{"compound": "InAs (F-43m) with Cl on 6.25% of the As sites (1.1×10²¹ cm⁻³)", "system": "periodic array of neutral dopants, at the undoped r2SCAN+rVV10 lattice, site symmetry mm2", "method": "r²SCAN", "remark": "not checked against measurements; the host is distorted throughout the cell", "interatomic distance from Cl averaged over its first nearest neighbors (1NN) [angstrom]": 2.889, "shortest Cl nearest-neighbor distance [angstrom]": 2.588, "maximum nearest-neighbour distance of Cl [angstrom]": 3.191, "shift of Cl away from its nominal lattice site [angstrom]": 1.11, "mean bond distance between the atom to be replaced and its first neighbours in the perfect host crystal [angstrom]": 2.634, "average relative lattice constant change expected on relaxing the supercell [%]": -0.083}